Simulation summary

crystal; symmetry; case; functional; remark; result
CuTeSe; P2₁3; -; HSE06; doubtful: it includes the strain energy of another functional's geometry; heat of formation -0.04 eV/atom
Nb₃Co₂Cu; P4/mmm; -; BEEF-vdW; -; density of states N(E) averaged over approximately E_F ± 0.4 eV 1.052 states/eV per atom
Y2HfPt3Si4; P-4m2; Au substituting for Pt (8-fold site), 1 in 9; HSE06; -; substitutional energy 1.34 eV
Nb3B2; P4/mbm; Ti substituting for Nb (6-fold site), 1 in 18; r²SCAN; -; density of states N(E) averaged over approximately E_F ± 0.4 eV 0.327 states/eV per atom
Rh₃Co₇; Amm2; (110) facet, 5.8 Å thick; r²SCAN; -; net magnetic moment μ 1.68 Bohr magnetons per atom
Ta2NbN3; Amm2; neutral Nb vacancy, 30-atom cell, from the pure elements; r²SCAN; -; energy of formation 3.80 eV
ZrTiAs₂Te₂; Imm2; -; r2SCAN+rVV10; -; density of states N(E) averaged over approximately E_F ± 0.4 eV 0.208 states/eV per atom
Sr₂SnO₄; P4₂/ncm; Y replacing Sr (Y_Sr), 1 in every 8 substituted; SevenNet-l3i5+D3(BJ) (machine-learned potential); -; substitutional energy -0.56 eV
Sc₂Pt₂Ga₃Al; Cm; (010) facet, 10.5 Å thick; r²SCAN; -; calculated E_gap 0.00 eV
Nb₃In; P4/mmm; neutral Nb monovacancy (V_Nb) (14-fold site), 32-atom supercell, Nb-rich conditions; r2SCAN+D3(BJ); -; energy of formation 3.17 eV
BaCu; R3̄m; neutral O at an interstitial site (Oᵢ), 28-atom simulation cell; r²SCAN; doubtful: the average over energy may be far from the value at the Fermi level itself, and can even change the other way; density of states N(E) averaged over approximately E_F ± 0.4 eV 0.696 states/eV per atom
Sc₄BBi₂; I4/mmm; (001) facet, 7.5 Å thick; r2SCAN+SOC; -; density of states N(E) averaged over approximately E_F ± 0.2 eV 0.771 states/eV per atom
Y2CoSi2; C2/m; (010) surface, 6.1 Å film; HSE12; -; net magnetic moment μ 0.32 Bohr magnetons per atom
HfTaNbC₃; P4mm; -; r²SCAN; -; density of states N(E) averaged over approximately E_F ± 0.4 eV 0.287 states/eV per atom
Sr₂AuZn₄Ge₃; C222; -; PBEsol; -; density of states N(E) averaged over approximately E_F ± 0.4 eV 0.294 states/eV per atom
WSnS2Se2; P-6m2; Pb substituting for Sn, 1 in 4; LDA; -; density of states N(E) averaged over approximately E_F ± 0.4 eV 0.338 states/eV per atom